According to PBEsol+U, Sr2CrTaO6 (space group P4/mbm) (remark: not the ground state) has a magnetic moment of 0.30 μB/atom.

According to DFT (PBEsol), Ba$_2$Pt$_3$AuSn$_4$ (space group P-4m2) has a ΔE$_f$ of -0.77 eV per atom.

According to SCAN+rVV10, BiGaSeO$_6$ (space group P312) (keeping the BiGaTeO$_6$ lattice) has an orientationally averaged effective hole mass (harmonic average) of 0.589 m_e.

At the DFT (PBEsol) level, HgGa$_2$O$_2$Se$_2$ (space group P1) (remark: doubtful) shows an ε$_s$ of 14.1.

At the MACE-MPA-0 (machine-learned potential) level, VCu$_7$Ge$_2$ (space group I4/mmm) shows an elastic constant C$_{11}$ of 95.92 GPa, an elastic constant C$_{12}$ of 108.0 GPa, an elastic constant C$_{13}$ of 93.90 GPa, an elastic constant C$_{33}$ of 116.3 GPa and an elastic constant C$_{44}$ of 50.10 GPa.

According to PET-OMAD-S (machine-learned potential), ordered Cd$_{0.8}$Zn$_{0.2}$Se$_{0.2}$Te$_{0.8}$ (space group I-4m2) has a ΔE$_f$ of -0.41 eV per atom.

At the DFT (PBEsol) level, Ni$_3$ZnO$_7$ (space group R-3) ((0001) in-plane biaxial strain of +2%, no out-of-plane cell relaxation) shows an electron effective mass m* of 2.39 m_e.

At the r2SCAN meta-GGA level, CaZrN$_2$ (space group P4/mmm) (ordered P2/m structure with 67% unlike-atom pairs) shows a D(E) averaged from about 0.4 eV below to about 0.4 eV above E$_F$ of 0.140 states/eV per atom and a relative energy vs. R-3m ordering of 264.4 meV per atom.